hydrogen-passivated (2×1) reconstruction of the silicon (001) surface, outside the reaction site, reaction SiCl4(g) → SiCl3* + Cl* (dissociative adsorption; SiCl3 goes to the Ge atom and Cl to the Si atom) at the two atoms of one dimer (bare Si and bare Ge), 2.36 nm² cell by transition-state theory on r²SCAN+rVV10 (remark: this method missed its lab check on barriers) => log10 r (r in s⁻¹ per free site), from the gas phase at 1 Torr and 400 °C 1.0, log10 r (r in s⁻¹ per free site), from the gas phase at 1 Torr and 600 °C 1.2, log10 r (r in s⁻¹ per free site), from the gas phase at 1 Torr and 800 °C 1.4, log10 r (r in s⁻¹ per free site), from the gas phase at 1 Torr and 1000 °C 1.5, common logarithm of the rate constant in s⁻¹ for the adsorbed reactant to cross the barrier at 400 °C 9.2, common logarithm of the rate constant in s⁻¹ for the adsorbed reactant to cross the barrier at 600 °C 9.8
NH2/NH-terminated a-Si3N4 (4.3 NH2 nm⁻², 4.3 NH nm⁻²), etch step (*N)2(*NH)Si(NH2) + HF(g) → (*N)2(*NH)SiF + NH3(g) (HF replacing NH2), at the Si that starts bonded to N at 1.71, N at 1.71, N at 1.81 and N at 1.85 Å, whose 1.71 Å bond breaks, 1.16 nm² cell by r²SCAN+rVV10 (remark: one patch of a glass that a learned potential made; one site of one small amorphous model; the surface is metastable, as it has a lower form) => vibrational zero-point correction to ΔE_ads of the unreacted molecule 0.1 eV